First-principles data

CdCu₂GeS₂Te₂ (Fmm2) was studied in TM (remark: doubtful: the gap is so narrow that the bands may be crossed or inverted), where its theoretical energy band gap equals 0.11 eV.